crystal & space group & case & method & remark & result \\
\hline
CsK2Br3 & P-3m1 & - & r2SCAN & - & atomic volume 40.0 A^3/atom \\
SrCoN2 & Cmce & - & PET-OMat-S (machine-learned potential) & - & atomic volume 14.1 A^3/atom \\
Pt3Si & C2/m & Au at the Pt position (site 1 of 3), site fraction 1/24 & PBEsol & - & density of states within about 0.4 eV of the Fermi energy 0.309 states/eV per atom \\
Ca2RhIn3 & P63/mmc & - & PET-OMat-S (machine-learned potential) & - & min. optical phonon freq. at Γ (imag. as negative) 53.40 cm-1 \\
Hf2VC3 (110) surface & I4/mmm & 9.0 Å thick film & rev-vdW-DF2 & - & vacuum work function 4.12 eV \\
Ag7Cu3 (110) surface & P4/mmm & 6.0 Å thick film & PBEsol & - & γ_surf 1.24 J/m² \\
HfS3 & P21/m & - & rev-vdW-DF2 & - & ΔH_f -1.39 eV/atom \\
LaY5P2As4 & C2/m & - & HSE06 & doubtful: it includes the strain energy of another functional's geometry & excess enthalpy over a mechanical mixture of Immm La3PAs2 and Immm Y3PAs2 13.01 meV atom⁻¹ \\
CdS & Pmmn & Se substituting for S (site 1 of 2), 1 in 12 & r2SCAN & - & substitution energy E_sub 0.16 eV \\
CdZn4SeTe4 & R3m & - & Stillinger-Weber (force field) & - & arithmetic mean of the Voigt and Reuss shear moduli 21.92 GPa; aggregate Young's modulus Y (VRH) 57.88 GPa; C11 81.48 GPa; C12 38.58 GPa; C13 37.58 GPa; C33 92.55 GPa \\
Mn3V3Si2 & Pn-3m & - & r2SCAN-L & doubtful: it includes the strain energy of another functional's geometry & ΔH_f -0.25 eV/atom \\
LiMnF4 & P21/c & (001) surface, 13.1 Å film & r2SCAN+rVV10 & - & total magnetic moment per atom 0.67 μ_B/atom \\
In2Sn7 & P-31m & - & MACE-MPA-0 (machine-learned potential) & - & ΔH_f 0.03 eV/atom \\
AgCu3 & P4/mmm & - & PBEsol & - & density of states within about 0.2 eV of the Fermi energy 0.300 states/eV per atom \\
Rh2CuSi & P4/mmm & neutral Rh-on-Cu antisite, 32-atom cell, from the pure elements & r2SCAN & - & formation enthalpy 1.24 eV \\
MnGaGe & P4/nmm & Co at the Ge position, site fraction 1/8 & TASK & - & density of states within about 0.4 eV of the Fermi energy 0.392 states/eV per atom; spin polarisation in the vicinity of the Fermi level -25.92 %; total magnetic moment per cell 26.74 μ_B; largest local spin magnetic moment μ_spin 3.401 μ_B \\
Ir4CoAl5 (110) surface & P4/mmm & 8.4 Å thick film & PET-OMat-S (machine-learned potential) & - & γ_surf 1.92 J/m² \\
Hf5Te4 & I4/m & Br at the Te position, site fraction 1/12 & MS-PBEl & - & density of states within about 0.4 eV of the Fermi energy 0.535 states/eV per atom \\
Sr2In3Bi2 (100) surface & C2/m & 11.2 Å thick film & r2SCAN & - & vacuum work function 3.66 eV \\
Zn3CdSi4As8 & C2 & - & PBEsol & - & atomic volume 22.0 A^3/atom \\
In3SnBi (110) surface & C2/m & 8.3 Å thick film & r2SCAN & - & calculated bandgap 0.00 eV \\
Ta5Si3 & Fmmm & Co at the Si position (site 1 of 3), site fraction 1/12 & r2SCAN+rVV10 & - & density of states within about 0.4 eV of the Fermi energy 0.388 states/eV per atom \\
FeCoPt (100) surface & Imm2 & 3.9 Å thick film & EAM (force field) & - & γ_surf 2.74 J/m² \\
sphalerite ZnTe & - & Ru at the Zn position, site fraction 1/16 & PET-OMat-S (machine-learned potential) & - & substitution energy E_sub 2.89 eV \\